Compound	Space group	Functional	ΔHf [eV/atom]
Br8MnNa3Tl3	#166	r²SCAN+U+rVV10	-1.32
Ra2FePuO6	Fm-3m	r²SCAN+U	-2.82
AuBr6Tl	#2	r²SCAN+rVV10	-0.34
MoPt6Au	P4/mmm	r2SCAN meta-GGA	-0.17